Computed values

r²SCAN with half a core hole predicts that an O atom (neighbours Zn at 1.92 Å (which has 4 O), Zn at 2.01 Å (3 O), In at 2.07 Å (5 O), In at 2.42 Å (5 O)) in reduced-density amorphous InGaZnO₄ (ρ = 5.24 g cm⁻³) (quenched sample no. 1, free of defects, convolved with a 1 eV broadening function, energies calibrated on the observed peak of ZnO) (remark: not checked against measurements; a learned potential made the glass) has a peak absorption cross section at the oxygen K edge (1st peak out of 3) of 0.79 Mb, an O K-edge XAS intensity at the top of peak 2 of 3 (as a cross section) of 0.94 Mb and an absolute height of the 3rd of 3 oxygen K-edge absorption peaks of 0.89 Mb.
r²SCAN ΔSCF on r²SCAN+rVV10 geometries gives an F atom (bonded to Al; accepting an H bond from O; one of 2 alike) of intact adsorbed AlF3 on α-cristobalite SiO₂(101) surface with 4.9 single silanol groups per nm² (coverage = 0.61/nm2) (remark: not checked against measurements) a F 1s CLS vs. Al-bonded F in gas-phase AlF₃ of -1.62 eV, a F 1s CLS in the initial-state approximation, relative to F bonded to Al in isolated AlF₃ molecules of -0.64 eV and a F 1s core-level shift minus its initial-state part, relative to F bonded to Al in gas-phase AlF₃ of -0.98 eV.